DFT results

[r2SCAN+rVV10 with HSE06 band edges] cubic Bi₄Si₃O₁₂(110)/cubic PbSe(110): VBM of the film relative to the substrate = -2.56 eV
[r2SCAN+rVV10 with HSE06 band edges] hexagonal LiPd(0001) on top of monoclinic Mg₃P₂O₈(011) (remark: this method failed a lab check: a barrier's change between two metals on one substrate): E_c − E_F at the interface = 1.62 eV, E_F − E_v at the interface = 5.63 eV